| compound | symmetry | case | functional | remark | substitutional energy [eV] |
|---|---|---|---|---|---|
| monoclinic Sc4ZnS2 | P21/m | N_S, sublattice concentration 1/8 | HSE06 hybrid DFT | doubtful: it includes the strain energy of another functional's geometry | 0.4 |